First-principles data

r2SCAN meta-GGA gives a (111)-oriented surface of MgCo intermetallic (#227) a work function of 3.4 eV.